{"compound": "OsSi", "space_group": "Pm-3m", "system": "freestanding [100]-oriented nanowire, 0.57 nm in diameter,, wire stoichiometry Os3Si3, 6 atoms in the 1D unit cell, temperature 300 K, axial current flow", "method": "RPBE on rescaled r²SCAN geometries", "remark": "not checked against measurements; functionals differ widely on its moments; its moments gain little, and may vanish with more k-points; very sensitive to the Fermi level", "ballistic conductance for a Fermi level shift of -0.2 eV [G₀]": 2.60, "ballistic conductance for a Fermi level shift of -0.1 eV [G₀]": 2.65, "ballistic conductance for a Fermi level shift of +0.1 eV [G₀]": 4.82, "ballistic conductance for a Fermi level shift of +0.2 eV [G₀]": 5.01}
{"compound": "Ru", "space_group": "P63/mmc", "system": "ordered alloy formed by replacing 1 out of every 16 Ru atoms with Nb, neutral Ru15Nb supercell, space group P-6m2, uniaxial tension along [0001], all other stress components relaxed", "method": "DFT (PBEsol)", "true tensile stress at 1% strain [GPa]": 5.64, "true tensile stress at 2.5% strain [GPa]": 13.5, "true tensile stress at 5% strain [GPa]": 24.7, "true tensile stress at 7.5% strain [GPa]": 34.1, "true tensile stress at 10% strain [GPa]": 40.4, "true tensile stress at 11.2% strain [GPa]": 41.4}
{"compound": "elementary step Si2Cl6* → SiCl2SiCl3* + Cl* on CoSi2(111) (Si termination) with N,N'-diisopropylacetamidinate pre-adsorbed at 1.3 per nm²", "system": "1.49 nm² cell, iPr-amd: N,N'-diisopropylacetamidinate", "method": "harmonic transition-state theory on RPBE//rev-vdW-DF2", "remark": "may be too fast, as any rise to the separated fragments isn't counted; the reactant is unbound in this method, so this means little", "log10 k_fwd (s⁻¹) at 200 °C": -6.9, "log10 k_fwd (s⁻¹) at 300 °C": -3.5, "log10 k_fwd (s⁻¹) at 400 °C": -1.2}
{"compound": "hydroxylated α-quartz SiO2(0001) with 9.7 geminal silanols per nm²", "system": "etch step (*O)2Si(OH)2 + HF(g) + NH3(g) → (*O)SiF(OH)2 + *OH + NH3(g) (HF breaking the Si-O back bond, with NH3 as the proton's relay), 1.44 nm² slab cell", "method": "rev-vdW-DF2//r²SCAN+rVV10", "remark": "not checked against measurements; a proton is already shared or passed in the adsorbed state", "pre-reaction coadsorption energy of both molecules, negative when bound [eV]": -1.35}
{"compound": "a Si vacancy near the interface of pseudomorphic Si0.5Ge0.5 on Si(001)", "system": "2.0 Å into the Si from interface 1, at a site bonded to 4 Si", "method": "HSE06 hybrid DFT", "remark": "one site in one model; a nearby site is lower; a lower state of another sort isn't counted; this method missed its lab check", "ε_vert(0→-1) − E_VBM(Si0.5Ge0.5) [eV]": 0.48, "E_relax after vertical transition (0 → -1) [eV]": 0.21, "ε_vert(-1→0) − E_VBM(Si0.5Ge0.5) [eV]": 0.10, "E_relax after vertical transition (-1 → 0) [eV]": 0.17, "mass-weighted structural difference between the equilibrium geometries in charge states 0 and -1 [amu^½ Å]": 3.8}
{"compound": "diamond cubic Si", "space_group": "Fd-3m", "system": "B(Si)–Mn(i), total spin moment of 5 μB in the +1 charge state and 4 μB in the 0 charge state", "method": "r²SCAN + one-dimensional multiphonon theory with HSE06 coupling", "remark": "other routes probably dominate; such values missed their lab check badly, and real capture can be far faster", "direct non-radiative multiphonon capture cross-section for holes at room temperature, defect initially in charge state 0 [cm²]": 7.6e-18}
{"compound": "AB-type thermal ALD of Ir on the Ir(211) surface (A = Ir(hfac)(CO)2, B = O2)", "system": "doses: 10 Pa for 2 s then 100 Pa for 10 s, with 5 s purges, hfac: hexafluoroacetylacetonate", "method": "a mean-field microkinetic model on rev-vdW-DF2 (worse than guessing on published processes)", "remark": "this model missed its lab check; every site acts as a step edge in the model; the precursor already loosens a ligand as it lands; the model has no sink for the precursor's carbon, so any that stays limits growth; crowding rests on a rough rule; no growth of Ir, with solid IrO2 favoured; that may be false, as this functional puts deposition too far uphill", "net Ir growth per cycle at 200 °C [atoms/nm²]": 0.00, "net Ir growth per cycle at 300 °C [atoms/nm²]": -0.023}
{"compound": "otherwise H-covered diamond(001)-2×1", "system": "reaction C2H2(g) → C2H2* (addition to dangling bonds; one C atom bonds to each site) at the two atoms of one dimer (bare C and bare C), 1.01 nm² cell", "method": "r²SCAN+rVV10", "remark": "not checked against measurements", "reactant adsorption energy (negative if bound) [eV]": -0.23, "reaction energy relative to the separated reactants [eV]": -3.76}
{"compound": "MoSi2", "space_group": "I4/mmm", "system": "added Ga atom, having taken the site of one Si, which it pushed off", "method": "r2SCAN meta-GGA", "Ga magnetic moment [μ_B]": 0, "Ω_rel [Å^3]": 21.1, "nearest Ga–Si separation [Å]": 2.48, "nearest Ga–Mo separation [Å]": 2.59}
{"compound": "WOF* → WF* + O* on F-precovered, Si-terminated tetragonal WSi2(112) (9.6 F/nm²)", "system": "slab cell with a surface area of 1.24 nm²", "method": "harmonic transition-state theory on RPBE//rev-vdW-DF2", "remark": "the surface itself rearranges; the barrier may be too high, as the path starts above the reactants' lowest state; may include a further rebuilding of the surface", "300 °C reverse rate constant per site at unit coverages, log10(k/s⁻¹)": 1.2}
{"compound": "baddeleyite (ZrO2)", "system": "C(O)–Si(Zr), charge +3, spin 1/2, on the O site with 3 Zr at a mean 2.09 Å, about C1 symmetry, nucleus: Zr with 7 O at 2.05 to 2.46 Å, 3.21 Å from the atom with the most spin", "method": "PBEsol on HSE06 geometries", "remark": "the isotropic part lacks core polarization", "anisotropic component (A∥ − A_iso)/2 of the ⁹¹Zr hyperfine tensor [MHz]": -3.06}
{"compound": "Mo2C", "space_group": "Pbcn", "system": "migration of the Ga interstitial, a < c < b", "method": "RPBE on r²SCAN geometries", "remark": "not checked against measurements", "diffusion barrier along [001] [eV]": 1.26, "3D migration barrier [eV]": 2.12, "transition-state solution energy of Ga, highest saddle, vs. elemental bulk Ga [eV]": 5.89}
{"compound": "HfZrO4", "space_group": "Pc", "system": "Al(Hf)–Y(Hf), polar orthorhombic phase, Hf and Zr in alternate (001) planes, charge -1, spin 1/2, about C1 symmetry, nucleus: Y with 7 O at 2.14 to 2.56 Å, part of the defect, 2.56 Å from the atom with the most spin", "method": "PBEsol on HSE06 geometries", "remark": "this charge is never the stable one; the isotropic part lacks core polarization", "A_iso(⁸⁹Y) [MHz]": 0.52, "⁸⁹Y uniaxial hyperfine constant (A∥ − a_iso)/2 [MHz]": -0.93}
{"compound": "a-InGaO (In:Ga = 1:1)", "system": "Ga atom (bonded to 5 O; 3.34 Å from the defect) at an O vacancy with one H 2.1 Å away (charge -1; as H on metal; the missing O was bonded to 1 In and 2 Ga; the metals nearest to the vacant site are Ga at 1.4 Å, In at 1.7 Å, Ga at 2.5 Å, Ga at 3.4 Å and Ga at 3.4 Å)", "method": "r2SCAN meta-GGA", "remark": "not checked against measurements; a learned potential made the glass; the structure isn't a minimum in HSE06; metals trap two of the electrons, and in HSE06 such forms are almost never as stable as charge +1; without the cell's charged background, about 0.2 eV higher per unit of positive charge; with the core hole its sign may differ", "Ga 1s BE shift (initial state only) vs. mean Ga BE of the defect-free film [eV]": -0.33, "initial-state ΔBE(Ga 1s) vs. the same atom without the defect [eV]": -0.10}
{"compound": "Si on Ta's site in amorphous Ta40W35Si25", "system": "mean over sites", "method": "PBEsol on r²SCAN geometries", "remark": "not checked against measurements; a learned potential made the glass; some hops differ from the host atom's; only 2 sites gave a value; sites were chosen for an easy hop of the host's atom", "binding energy to a neighboring Ta vacancy (positive = attractive) [eV]": -0.04, "ΔQ relative to Ta self-diffusion (ΔEm − Eb, vacancy mechanism, Eb > 0 for attraction) [eV]": -0.70}
{"compound": "amorphous Ga2O3", "system": "Ga atom (bonded to 4 O; 3.41 Å from the defect) at interstitial H (charge -1; as a hydroxyl; nearest metals Ga at 2.4 Å, Ga at 2.5 Å, Ga at 2.8 Å, Ga at 3.0 Å and Ga at 3.0 Å)", "method": "LAK on r²SCAN geometries", "remark": "such values missed their lab check; a learned potential made the glass; metals trap two of the electrons; includes a lasting rearrangement of the glass", "⁷¹Ga QCC (C_Q) [MHz]": 9.3}